When V2CSe2 (space group R-3m, rhombohedral) is calculated with HSE12s, the calculated band gap is 0.00 eV.

We ran r²SCAN+D3(BJ) on gamma-Ca2SiO4 (space group Pnma, orthorhombic) and found that its static relative permittivity is 7.5.

When Lu3GaC (space group Pm-3m, cubic) is calculated with PBEsol+U, the near-Fermi-level density of states (DOS, window half-width ≈ 0.2 eV) is 0.168 states/eV per atom.

We ran r2SCAN on ScAgSe2 (space group R3m, rhombohedral) ([0001] axis strained uniaxially by +3%) and found that its static relative permittivity is 17.9.

We ran PBEsol on Pt4GaGe (space group P4/mmm) and found that its bulk modulus B is 204 GPa.

We ran revTPSS on Tl2SnTe (space group I-42d) and found that its mean atomic volume is 39.4 Å³/atom.

We ran LDA on ScZn2SbO6 (space group R3, rhombohedral) ([0001] axis strained uniaxially by +3.6%) and found that its calculated minimum vertical band gap is 2.325 eV.

We ran rVV10 on WHf2S5Te (space group P3m1, trigonal) and found that its minimum optical phonon frequency ω_min at the Γ point (imaginary modes negative) is 17.67 cm^-1.

We ran r2SCAN on ordered Sn0.5Ge0.5S0.25Se0.75 (space group Pm, monoclinic) (remark: doubtful: it includes the strain energy of another functional's geometry) and found that its formation energy from the elements is -0.33 eV/atom.

When V3In (space group Cmmm) is calculated with HSE06, the calculated band gap is 0.00 eV. As measured, V3In (A15, Pm-3n) has a band gap of 0 eV (a metal, no gap).

When LaScSe2 (space group P4/mmm, tetragonal) is calculated with HSE06, the mean atomic volume is 24.8 Å³/atom.

We ran MACE-MPA-0 (machine-learned potential) on AgIn5 (space group P4/mmm, tetragonal) and found that its mean atomic volume is 25.3 Å³/atom.